Simulation summary

## orthorhombic TeO2 (100) (space group #46), 10.4 Å thick film
HSE06 results
remark: doubtful: the cells may differ in a second way, such as a distortion that only some of them made, so their differences needn't come from the stated change
electron affinity: 3.8 eV

## monoclinic SrAg2Te2 (001) (space group #15), 10.1 Å thick film
HSE06 results
electron affinity: 2.9 eV

## tetragonal TiNi2Si2 (space group #129)
WC results
density of states within about 0.2 eV of the Fermi level: 0.586 states/eV per atom

## rhombohedral BaIrZnIn (space group #160), Cd replacing Zn, 1 in every 8 substituted
optB88-vdW results
remark: doubtful: it includes the strain energy of another functional's geometry
substitution energy: 0.5 eV

## monoclinic Pd7InSb2As2 (space group #12), neutral As-on-Pd antisite (12-fold site), 48-atom supercell
r²SCAN+D3(BJ) results
density of states within about 0.4 eV of the Fermi level: 0.335 states/eV per atom

## orthorhombic Ga5AlP5Sb (space group #25), Sn replacing P (site 2 of 5), 20% Sn-doped
r2SCAN results
calculated gap between filled and empty levels: 0.000 eV

## monoclinic Ge6TeSe5 (space group #8)
SevenNet-0 (machine-learned potential) results
lowest optical phonon at the zone centre (negative if imaginary): 47.55 cm⁻¹

## monoclinic Ca3Sc2HfAs6 (space group #12), neutral vacant As site (site 2 of 2), 36 atoms per supercell, pure elements as reference
r²SCAN+rVV10 results
remark: doubtful: it includes the strain energy of another functional's geometry
formation energy: 1.3 eV

## Cd3Zn2TeSe4 (space group Cm)
GAM results
electron effective mass: 0.06 m_e

## TaCrGaC (space group P-3m1), (11-20) surface, 7.5 Å film
HSE06 results
remark: doubtful: it includes the strain energy of another functional's geometry
surface energy: 1.5 J/m2

## Ti5Pt3 (space group Cmmm)
r2SCAN results
density of states within about 0.4 eV of the Fermi level: 1.151 states/eV per atom

## wolframite InTaO4, Ge replacing Ta, 1 in every 4 substituted
MS-B86bl results
remark: doubtful: it includes the strain energy of another functional's geometry
substitution energy: 6.6 eV

## tetragonal CaRuIrSi2 (100) (space group #119), 8.2 Å thick film
r2SCAN results
work function: 4.3 eV

## monoclinic RbH4VO2F4 (space group #15)
r2SCAN results
largest spin moment on one atom: 1.627 μB

## triclinic Cd4HfSn3O12 (space group #2)
r2SCAN results
formation energy: -2.0 eV/atom

## orthorhombic Mg4La2IrRh (010) (space group #38), 10.4 Å thick film
r2SCAN results
work function: 3.1 eV

## V2WSi2, (100) film, about 10 Å thick (on the ordered crystal's own axes), with Ta for the outermost V
r2SCAN results
work function: 4.4 eV

## hexagonal Mg6In2Ga (space group #189), neutral vacant Mg site (13-fold site), 27 atoms per supercell, pure elements as reference
vdW-DF-cx results
remark: doubtful: it includes the strain energy of another functional's geometry
formation energy: 0.8 eV

## triclinic Zn12SiGe5O24 (space group #1)
HSE06 results
remark: doubtful
hole mass (harmonic mean over directions): 3.325 m_e

## rhombohedral Cd3ZnS3Te (space group #160), Se replacing Te, 1 in every 4 substituted
r²SCAN+D4 results
remark: doubtful: it includes the strain energy of another functional's geometry
substitution energy: -0.7 eV

## tetragonal Nb2Rh3Zn (space group #123)
PBEsol results
density of states within about 0.2 eV of the Fermi level: 0.789 states/eV per atom
shear modulus (Hill average): 81.82 GPa
Young's modulus (Hill average): 218.9 GPa
elastic constant C11: 323.0 GPa
elastic constant C12: 155.4 GPa
elastic constant C13: 189.6 GPa

## VWRu (space group P4/nmm)
PET-OMat-S (machine-learned potential) results
shear modulus (Hill average): 93.38 GPa
Young's modulus (Hill average): 248.0 GPa
elastic constant C11: 363.9 GPa
elastic constant C12: 178.1 GPa
elastic constant C13: 179.4 GPa
elastic constant C33: 356.9 GPa

## orthorhombic Cs2AuP (space group #63)
PBEsol results
bulk modulus: 20 GPa

## tetragonal Ca2Pt3InAl4 (space group #115), neutral vacant Pt site (5-fold site), 30-atom supercell
PBEsol results
density of states within about 0.4 eV of the Fermi level: 0.478 states/eV per atom